Computed values

Calculations on a defect pair of hydrogen at an interstitial site and a substitutional sodium impurity at the zinc site (H$_\text{i}$–Na$_\text{Zn}$) in ZnO (charge 0, atom: Na with 4 O at 2.18 to 2.27 Å, part of the defect) with HSE06 ΔSCF on r2SCAN geometries (remark: such values missed their lab check, which had only other elements) yield a Na 1s binding energy minus that of sodium substituting for zinc in charge state -1 of 1.18 eV.